{"formula": "AlGaIn2P4", "sg": "Pm, no. 6", "xc": "GFN1-xTB (tight binding)", "atomic volume [Å³ per atom]": 24}
{"formula": "AsGa3In3P5", "sg": "P3m1, no. 156", "case": "neutral point defect As_Ga (site 1 of 3), 36-atom cell, chemical potentials of the pure elements", "xc": "LDA", "remark": "doubtful: it includes the strain energy of another functional's geometry", "defect formation enthalpy ΔHf [eV]": 1.9}
{"formula": "Mo3S5Se", "sg": "Cm, no. 8", "xc": "PBE+D3(BJ)", "atomic volume [Å³ per atom]": 18}
{"formula": "SnGe", "sg": "P63/mmc", "case": "(10-10) surface, 13.3 Å film", "xc": "PBE+D3", "electron work function [eV]": 4.2}
{"formula": "ordered GaTe0.5Se0.5", "sg": "Cm, no. 8", "case": "two-dimensional crystal, 2-layer slab", "xc": "PBE+D3(BJ)", "remark": "doubtful", "E_vac − E_VBM [eV]": 5.3}
{"formula": "famatinite-type Cu3SbSe4", "case": "neutral point defect Sb_Cu (site 1 of 2), 32-atom cell, chemical potentials of the pure elements", "xc": "MACE-MPA-0 (machine-learned potential)", "defect formation enthalpy ΔHf [eV]": 1.0}
{"formula": "AgAsIP", "sg": "Pmm2, no. 25", "case": "point defect S_As, on 1 of 8 sublattice sites", "xc": "GGA-PBEsol", "average distance from the dopant site to its nearest neighbor [Å]": 1.983, "volume change per atom [%]": 2.422}
{"formula": "Ga4Te2SeS", "sg": "P3m1", "xc": "PBE+D3(BJ)", "volumetric mass density [g/cm^3]": 5.066, "mean nearest-neighbour (NN) spacing [Å]": 2.494, "average distance d_avg from Se to the 3 nearest atoms [Å]": 2.512, "average distance d_avg from S to the 3 nearest atoms [Å]": 2.436}